{"compound": "PdLiKF5", "space_group": "C2/c, monoclinic", "method": "DFT (r2SCAN)", "⟨q_Bader⟩(K) [e]": 0.91, "⟨q_Bader⟩(Li) [e]": 0.92, "⟨q_Bader⟩(Pd) [e]": 1.60, "⟨q_Bader⟩(F) [e]": -0.69}
{"compound": "WNb2", "space_group": "I4/mmm, tetragonal", "method": "DFT (r2SCAN)", "⟨q_Bader⟩(Nb) [e]": 0.39, "⟨q_Bader⟩(W) [e]": -0.78}
{"compound": "C6H4CdNO5P", "space_group": "P21/c", "method": "r²SCAN+rVV10", "⟨q_Bader⟩(N) [e]": -1.32, "⟨q_Bader⟩(H) [e]": 0.25, "⟨q_Bader⟩(Cd) [e]": 1.42, "⟨q_Bader⟩(C) [e]": 0.37, "⟨q_Bader⟩(P) [e]": 3.71, "⟨q_Bader⟩(O) [e]": -1.40}
{"compound": "NbCuGa", "space_group": "Amm2", "method": "DFT (r2SCAN)", "⟨q_Bader⟩(Nb) [e]": 0.75, "⟨q_Bader⟩(Cu) [e]": -0.46, "⟨q_Bader⟩(Ga) [e]": -0.30}